First-principles data

NbI5 + AlH3 → NbHI4 + AlH2I (gas-phase ligand exchange) by ωB97X-D3(BJ) → reaction entropy change ΔS at 298 K and a pressure of 1 bar 24.9 J/(mol K), zero-point energy correction to the reaction enthalpy 7.1 kJ/mol
HfO2 in the orthorhombic Pbcn structure with 6.25% Al on the cation sublattice and 1.56% charge-compensating vacancies on the O sublattice, coherent with the (111) plane of the polar phase at +2% biaxial strain, in its own most stable orientation, one SQS supercell (Hf30Al2O63) by r2SCAN+rVV10 (remark: not checked against measurements) → energy difference from the polar Pca2_1 film, E − E_film(Pca2_1) 37.8 meV per formula unit
N loss from TaNF2* to give TaF2* and N* on N-terminated ε-TaN(10-11) by r2SCAN+rVV10//rev-vdW-DF2 (remark: this method puts whole depositions too far uphill) → reaction energy for separately adsorbed reactants and products 1.02 eV
gaseous PtOF⁺, triplet, cation of: fluorooxoplatinum by ωB97X-D3(BJ) → mode 1 harmonic frequency (3 modes sorted low to high) 105 1/cm, mode 2 harmonic frequency (3 modes sorted low to high) 729 1/cm, mode 3 harmonic frequency (3 modes sorted low to high) 954 1/cm
the aqueous cleavage of the Si-N bond of Si(NH2)2(OH)-NHSiH3 (a cluster model of silicon nitride) by HF with HCl, 3 further explicit waters, etchant at 1 mol/L, its parts already together, associative path by ωB97M-V/SMD//B3LYP-D4 (remark: this method missed its lab check; the vibrations don't confirm a saddle) → Gibbs free energy of TS2 (Si–O bond formation) relative to the separated reactants at 25 °C -87.1 kJ/mol
slab model of the orthorhombic Pca21 ZrO2 (011) surface (free-standing, 8 cation layers), polar c axis, 1×2 supercell, 3 OH⁻ adsorbed on the positive surface and as many H⁺ on the negative surface per 76 Å² cell by r2SCAN+rVV10 (remark: not checked against measurements; it may have no barrier to the lower form; only metastable) → interlayer spacing between cation layers 7 and 8 (numbered from the positively polarized surface) 1.679 Å
amorphous InGaZnO4, In atom (with a share of the trapped electrons; neighbours O at 2.21, 2.22, 2.22 and 2.25 Å; H at 1.97 Å; nearest metal In at 2.87 Å; 1.97 Å from the defect) at an O vacancy holding one H (charge -1; as H on metal; the missing O was bonded to 2 In and 1 Zn; nearest metals In at 2.0 Å, In at 2.1 Å, Zn at 2.4 Å, Ga at 2.8 Å and Ga at 2.9 Å) by HSE06 on r2SCAN geometries (remark: such values missed their lab check, which had only other elements; a learned potential made the glass; metals trap two of the electrons, and in HSE06 such forms are almost never as stable as charge +1; the sign means little, as η is near 1) → indium-115 quadrupolar coupling C_Q -84 MHz, EFG asymmetry parameter η 0.96
*Al(C2H5)2 + *TiI4 → *Al(C2H5)2I + *TiI3 on Al-terminated Al3Ti(110) by RPBE//rev-vdW-DF2 (remark: the saddle is only one stage's, and another may be higher; DFT didn't follow the whole path) → activation energy Ea (reference: reactants adsorbed separately) 0.44 eV
amorphous Al2O3 with 7.2 OH per nm², reaction O-H* + MoCl5 → O-MoCl4* + HCl at a full inhibitor layer of pyrrole (bound by pyrrole + OH* → C4H4N* + H2O; 2.7 per nm²), less one molecule per cell,, 1.11 nm² cell by rev-vdW-DF2//r2SCAN+rVV10 (remark: not checked against measurements; one patch of a glass that a learned potential made; the slab has a lower form) → ΔEr for forming the adsorbed products from the non-interacting reactants -1.26 eV
the gas-phase reaction [MgH2]2 → 2 MgH2 by ωB97M-V//PBE0-D3(BJ) (remark: not checked against measurements) → ΔH_diss(298 K) 123.7 kJ/mol, reaction Gibbs energy, ΔrG, at T = 298 K and p = 1 bar 89 kJ/mol, reaction Gibbs energy, ΔrG, at T = 500 K and p = 1 bar 65 kJ/mol, reaction Gibbs energy, ΔrG, at T = 700 K and p = 1 bar 41 kJ/mol
chlorinated monoclinic HfO2(-111), with 9.2 Cl per nm², reaction Hf* + 4 Cl* + 3 HBr(g) → Hf vacancy + HfClBr3(g) + 3 HCl(g) at a top Hf atom (originally bonded to 4 O and 3 Cl), 1.31 nm² cell by RPBE//r2SCAN+rVV10 (remark: r2SCAN+rVV10 missed its lab check on which materials etch; includes the strain of a crowded layer; may include a rearrangement of the surface) → net reaction energy per atom removed -2.41 eV
reaction Ru(EtCp)(dmpd)* → Ru(EtCp)* + dmpd* on Ru(0001) precovered with 0.6 (EtCp) per nm², 1.59 nm² cell, dmpd: 2,4-dimethylpentadienyl by rev-vdW-DF2 (remark: this method missed its lab check on clean surfaces' barriers; any barrier to entering the layer is left out; only an estimate, as no saddle converged) → transition-state level on the energy profile, with the gas-phase reactant as zero -0.39 eV
Sn(OH)3-OSn(OH)3 cluster model of SnO2 at the second transition state of Sn–O cleavage by F⁻(aq), 3 further explicit waters, etchant at 1 mol/L, a path on which the metal first binds the new group; at this point: Sn-O breaks by ωB97M-V/SMD//B3LYP-D4 → WBI(Sn–O_leaving) 0.07, IAO charge on the central Sn atom 1.98 e, partial charge on the leaving oxygen from intrinsic atomic orbital analysis -0.72 e
the first intermediate in the aqueous cleavage of the Si-Si bond of SiHF-Si on an edge of a ten-atom cage cut from silicon and capped with H, as on a (100) face (a cluster model of silicon) by HF, 3 further explicit waters, etchant at 1 mol/L, associative path; at this point: adduct by ωB97M-V/SMD//B3LYP-D4 → Wiberg bond index of the Si–Si bond to the leaving group 0.94, IAO charge on the central Si atom 0.83 e, partial charge on the leaving silicon from intrinsic atomic orbital analysis 0.00 e
gas-phase reaction of RhCl(CO) with SiH2Cl2 giving the oxidative-addition product RhH(SiHCl2)Cl(CO) by PBE0-D3(BJ)//ωB97X-D3(BJ) (remark: the same calculation in ωB97M-V missed its lab check on transition metals' reaction enthalpies) → H(products) − H(reactants) at 298 K -188.3 kJ/mol
otherwise H-covered Si(001)-2×1, reaction SiH2Cl2(g) → SiHCl2* + H* (dissociative adsorption) at the two atoms of one dimer (bare Si and bare Si), 2.36 nm² cell by transition-state theory on HSE06-D3(BJ)//r2SCAN+rVV10 with a ωB97M-V cluster correction (remark: r2SCAN+rVV10 missed its lab check on barriers) → common logarithm of the barrier-crossing frequency per free site, in s⁻¹, from the gas at 1 Torr and 400 °C 2.4, common logarithm of the barrier-crossing frequency per free site, in s⁻¹, from the gas at 1 Torr and 600 °C 2.2, common logarithm of the barrier-crossing frequency per free site, in s⁻¹, from the gas at 1 Torr and 800 °C 2.1, common logarithm of the barrier-crossing frequency per free site, in s⁻¹, from the gas at 1 Torr and 1000 °C 2.1, log10[k(400 °C)/s⁻¹], starting from the adsorbed state 10.8, log10[k(600 °C)/s⁻¹], starting from the adsorbed state 11.1